Calculated properties

| Compound | Case | Method | Remark | Vertical level above valence band of β-Ga2O3 (charge +1 to +2) [eV] | Lattice relaxation energy following the vertical +1 → +2 transition [eV] | Mass-weighted structural difference between the equilibrium geometries in charge states +2 and +1 [amu^½ Å] |
|---|---|---|---|---|---|---|
| near-interfacial V_O center in the SiO₂ (amorphous)/β-Ga₂O₃(-201) stack | 3.8 Å into the β-Ga2O3 from interface 2, at a site bonded to 3 Ga | HSE06 | one site in one model; a metastable level; this method missed its lab check; includes rebonding | 0.87 | 2.19 | 9.3 |